DFT results

Calculations on Na$_{3}$TlCl$_{4}$ (space group Pmmm) with r2SCAN+rVV10 yield a ΔE(VB1–VB2) of 1.93 eV.
With r2SCAN+rVV10, we obtain for K$_{2}$InCl$_{4}$F (space group P4/mmm) a ΔE(VB1–VB2) of 0.07 eV.
With r2SCAN+rVV10, we obtain for MgIn2Te4 (space group I-4) a ΔE(VB1–VB2) of 0.00 eV.
With DFT-r2SCAN, we obtain for BiMg$_{2}$O$_{2}$(PO$_{4}$) (space group Cmcm) a ΔE(VB1–VB2) of 0.00 eV.
With DFT-r2SCAN, we obtain for Li$_{2}$ZnGeF$_{6}$ (space group R3) a ΔE(VB1–VB2) of 1.96 eV.
Calculations on KZn4As2P (space group P4/mmm) with DFT-r2SCAN yield a ΔE(VB1–VB2) of 0.00 eV.
Calculations on C$_{14}$H$_{10}$S$_{5}$ (space group P$\bar{1}$) with r2SCAN+rVV10 yield a ΔE(VB1–VB2) of 0.00 eV.
Calculations on FrPtIO$_{6}$ (space group P312) with DFT-r2SCAN yield a ΔE(VB1–VB2) of 0.11 eV.
With r2SCAN+rVV10, we obtain for C$_{10}$H$_{4}$I$_{2}$O$_{3}$ (space group P$\bar{1}$) a ΔE(VB1–VB2) of 0.08 eV.
With DFT-r2SCAN, we obtain for BaCa$_{2}$MoN$_{4}$ (space group Pmn2$_{1}$) a ΔE(VB1–VB2) of 0.01 eV.
With r2SCAN+rVV10, we obtain for Cs$_{3}$BaGe$_{2}$Br$_{9}$ (space group P$\bar{3}$m1) a ΔE(VB1–VB2) of 1.49 eV.
Calculations on Pr$_{2}$ZrS$_{5}$ (space group Pnma) with DFT-r2SCAN yield a ΔE(VB1–VB2) of 0.26 eV.
Calculations on Ca$_{2}$YTaN$_{4}$ (space group P2/m) with DFT-r2SCAN yield a ΔE(VB1–VB2) of 0.11 eV.
With DFT-r2SCAN, we obtain for TlInF$_{4}$ (space group C2/c) a ΔE(VB1–VB2) of 1.07 eV.
With DFT-r2SCAN, we obtain for Li3Sc3GeS8 (space group R-3m) a ΔE(VB1–VB2) of 0.00 eV.
With DFT-r2SCAN, we obtain for ordered Cd$_{0.2}$Zn$_{0.8}$Se (space group I$\bar{4}$m2) a ΔE(VB1–VB2) of 0.00 eV.
Calculations on Pb$_{3}$I$_{4}$Br$_{2}$ (space group R$\bar{3}$m) with r2SCAN+rVV10 yield a ΔE(VB1–VB2) of 0.25 eV.
With DFT-r2SCAN, we obtain for NaBaPtH$_{3}$ (space group P6$_{3}$/mmc) a ΔE(VB1–VB2) of 0.55 eV.
Calculations on C$_{14}$H$_{18}$N$_{2}$S$_{6}$ (space group P$\bar{1}$) with r2SCAN+rVV10 yield a ΔE(VB1–VB2) of 0.17 eV.
Calculations on HfHTeBr (space group R3m) with r2SCAN+rVV10 yield a ΔE(VB1–VB2) of 0.12 eV.
Calculations on SrTa2O6 (space group P-31m) with DFT-r2SCAN yield a ΔE(VB1–VB2) of 0.02 eV.
With r2SCAN+rVV10, we obtain for Rb$_{2}$GeBr$_{4}$ (space group I4/mmm) a ΔE(VB1–VB2) of 1.95 eV.
With DFT-r2SCAN, we obtain for K$_{4}$Sc$_{3}$GaO$_{8}$ (space group R$\bar{3}$m) a ΔE(VB1–VB2) of 0.00 eV.
With r2SCAN+rVV10, we obtain for C10H16ClCuN4S2 (space group C2/c) a ΔE(VB1–VB2) of 0.00 eV.
Calculations on RbKSnBr$_{4}$ (space group I4mm) with r2SCAN+rVV10 yield a ΔE(VB1–VB2) of 2.27 eV.
Calculations on Ba$_{2}$SnP$_{2}$ (space group P2$_{1}$/c) with r2SCAN+rVV10 yield a ΔE(VB1–VB2) of 0.08 eV.
With DFT-r2SCAN, we obtain for SrHf$_{4}$(AsO$_{4}$)$_{6}$ (space group R$\bar{3}$) a ΔE(VB1–VB2) of 0.00 eV.
Calculations on NdHO (space group P4/nmm) with DFT-r2SCAN yield a ΔE(VB1–VB2) of 0.58 eV.
Calculations on CsLiHfF$_{6}$ (space group P$\bar{3}$1c) with DFT-r2SCAN yield a ΔE(VB1–VB2) of 0.02 eV.
Calculations on CdC$_{7}$H$_{2}$O$_{6}$·3H$_{2}$O (space group P1) with DFT-r2SCAN yield a ΔE(VB1–VB2) of 0.14 eV.
Calculations on C$_{15}$H$_{6}$F$_{4}$INO (space group P2$_{1}$) with r2SCAN+rVV10 yield a ΔE(VB1–VB2) of 0.00 eV.
Calculations on SiH2ClF (space group Cmc21) with r2SCAN+rVV10 yield a ΔE(VB1–VB2) of 0.53 eV.